Simulation summary

At the r²SCAN-L level, Ca2PtAu3 [R-3m] shows a formation enthalpy of -0.69 eV atom⁻¹. At the HSE06 level, SrCa3Se8 [P2] shows a mass density of 4.319 g/cm³, a mean nearest-neighbour distance of 2.623 Å, a cell parameter a of 8.570 Å, a lattice constant b of 4.597 Å, a c-axis length of 9.031 Å and a β (conventional cell) of 114.9 degrees.